First-principles data

1. hexagonal Laves phase Co3Mn2Ge: r²SCAN bulk elastic modulus 145 GPa
2. Al3Ga3In2As8 (P3m1): GGA-PBEsol (remark: doubtful: the gap is so narrow that the bands may be inverted) hole conductivity effective mass (directional harmonic mean) 0.101 m_0
3. PtIrW2 (Pmmm): r²SCAN unit-cell parameter a 2.741 Å, unit-cell edge length b 4.028 Å, lattice parameter c 5.485 Å, D_calc 20.70 g/cm³, average nearest-neighbor distance 2.699 Å
4. Pb2AgLiS3 (Cm), using the NaLiPb2S3 cell parameters: GGA-PBEsol bulk elastic modulus 20 GPa
5. Sr4Sn3Si (Pmm2): PET-MAD-S 1.6 (machine-learned potential) wavenumber of the lowest-lying optical phonon at the Brillouin zone centre (negative if imaginary) 39.93 cm⁻¹
6. Zn3CoTi4 (P4/mmm): GGA-PBEsol formation energy -0.3 eV atom⁻¹
7. Co2TiZr (Fm-3m), ε_biax = -2.4% in the (111) plane, all other strains zero: N12 D(E) averaged from about 0.2 eV below to about 0.2 eV above E_F 1.249 states/eV per atom, Fermi-surface average of v_F 3.104 10⁵ m/s, spin polarisation in the vicinity of the Fermi level -8.05 %, maximum site-projected spin moment 0.337 Bohr magnetons, energy relative to the unstrained structure 18.31 meV per atom, mean in-plane normal stress in the tension-positive convention -8.390 GPa
8. Ni5Ir (P-62m), under biaxial strain of -1.5% in the (0001) plane: GGA-PBEsol strain along the (0001) plane normal 1.137 %
9. Al6MnLa (P4/mmm): r²SCAN bulk elastic modulus 78 GPa
10. Ag2TaHf5 (P-4m2), -2.4% [001] uniaxial strain: GGA-PBEsol computed electronic band gap 0.0 eV
11. La2Pd (R-3m): GGA-PBEsol cell volume per atom 30 Å³ per atom
12. Ga2TeSe (P63mc), +0.8% biaxial strain in the (0001) plane: rev-vdW-DF2 (remark: without LO-TO splitting) highest Γ-point phonon frequency 280 cm⁻¹